DFT results

With PET-OMAD-S (machine-learned potential), we obtain for substitutional Zn on the Cd site (Zn_Cd) (next to 3 S and 1 Se) in Cd6 S4 Se1 Te1 in P1, triclinic (1 in 24) a substitution energy E_sub of -0.09 eV.
Calculations on substitutional I on the Te site (I_Te) in Hg1 S1 Te1 Zn1 in P6_3mc, hexagonal (1 in 8) with MACE-MPA-0+D3(BJ) (machine-learned potential) yield a substitution energy E_sub of -0.25 eV.
Calculations on Te substituting for S (site 2 of 8) in Ag2CdZn3Ga2S8 in P1 (1 in 16) with DFT-HSE06 yield a substitution energy E_sub of 0.91 eV.
With rVV10, we obtain for substitutional Y on the Sc site (Y_Sc) in Br2 I1 Sc1 in C2/m, monoclinic (1 in 8) a substitution energy E_sub of -0.61 eV.
Calculations on substitutional Se on the Te site (Se_Te) in Te1 V3 in Pm-3n, cubic (1 in 8) with DFT-HSE06 yield a substitution energy E_sub of -0.24 eV.
With DFT-PBEsol, we obtain for substitutional Sb on the Sn site (Sb_Sn) in Hf1 S7 Se1 Sn3 in R3m, rhombohedral (1 in 12) a substitution energy E_sub of 0.65 eV.
Calculations on substitutional Sb on the S site (Sb_S) (site 2 of 10) in Ag1 In1 S5 Zn3 in P1, triclinic (1 in 20) with DFT (LDA) (remark: doubtful: it includes the strain energy of another functional's geometry) yield a substitution energy E_sub of 3.31 eV.
With vdW-DF2, we obtain for Mo substituting for In (site 1 of 2) in InSb-IV in Cmcm (1 in 12) (remark: doubtful: it includes the strain energy of another functional's geometry) a substitution energy E_sub of 2.58 eV.
With r2SCAN+rVV10, we obtain for substitutional Si on the Cr site (Si_Cr) in C15 NbCr2 (1 in 16) a substitution energy E_sub of -2.16 eV.
With PET-OMAD-S (machine-learned potential), we obtain for substitutional Ta on the Nb site (Ta_Nb) in Mo4 Nb1 in I4/m, tetragonal (1 in 5) a substitution energy E_sub of -0.13 eV.
Calculations on F substituting for O in RbAgO2 in Pmmm (1 in 16) with DFT-r2SCAN yield a substitution energy E_sub of -1.67 eV.
Calculations on substitutional F on the O site (F_O) (next to 3 Al and 1 Mg) in Al3 Ga1 Mg2 O8 in R3m, rhombohedral (1 in 32) with DFT-r2SCAN yield a substitution energy E_sub of 1.94 eV.